Formula, Symmetry, System, Functional, Remark, Electronic density of states near the Fermi level (within about 0.2 eV) [states/eV per atom]
hexagonal intermetallic TaNi3, P6_3/mmc, -, r²SCAN+rVV10, -, 0.484
Pd7Cu5, C2/m, "(100) surface, 7.2 Å film", vdW-DF-cx, "doubtful: the cells may differ in a second way, such as a distortion that only some of them made, so their differences needn't come from the stated change", 1.422